Calculated properties

orthorhombic Sr$_3$Mg$_2$Ga$_9$ (space group Immm, #71) by r²SCAN → R at λ = 450 nm 64 %, R at λ = 550 nm 61 %, R at λ = 633 nm 58 %, R at λ = 650 nm 57 %
tetragonal Ba$_2$Pd$_3$ZnSn$_4$ (space group P$\bar{4}$m2, #115) by r²SCAN → CIELAB lightness L* 80, redness (a*) 0.00, CIELAB b* 15, chroma (C*$_{ab}$) 15